Q: What does r²SCAN give for Mg13Mn intermetallic (#12)?
A: The 46 component of the elastic stiffness tensor in Voigt notation is 1.8 GPa.

Q: What does r²SCAN give for Sr2ZrGeO6 (#225)?
A: The 11 component of the elastic stiffness tensor in Voigt notation is 334 GPa, the 12 component of the elastic stiffness tensor in Voigt notation is 109 GPa and the 44 component of the elastic stiffness tensor in Voigt notation is 106 GPa.

Q: What does r²SCAN give for Li4Ca2MgSi2N6 (#12)?
A: The 46 component of the elastic stiffness tensor in Voigt notation is -8.5 GPa.

Q: What does r²SCAN give for La6SnGe (P4/mmm)?
A: The 11 component of the elastic stiffness tensor in Voigt notation is 67.0 GPa, the 12 component of the elastic stiffness tensor in Voigt notation is 35.0 GPa, the 13 component of the elastic stiffness tensor in Voigt notation is 33.1 GPa, the 33 component of the elastic stiffness tensor in Voigt notation is 68.7 GPa, the 44 component of the elastic stiffness tensor in Voigt notation is 29.2 GPa and the 66 component of the elastic stiffness tensor in Voigt notation is 30.0 GPa.